Calculated properties

Crystal & Space group & System & Functional & Work function [eV] & experimental value \\
\hline
Zr2TiVN4 & R3m & (11-20) surface, 4.6 Å film & HSE03 & 2.9 & - \\
Nb (10-10) & P6$_{3}$/mmc & film 9.4 angstroms in thickness & HSE06 & 3.9 & Nb (bcc, Im-3m): work function = 4.3 eV \\
Bi$_{2}$InTe$_{4}$ & R-3m & 2D sheet, 2 layers thick & rVV10 & 4.9 & - \\
Ag$_{2}$AuSr (11-20) & R3m & film 9.3 angstroms in thickness & HSE12s & 3.6 & - \\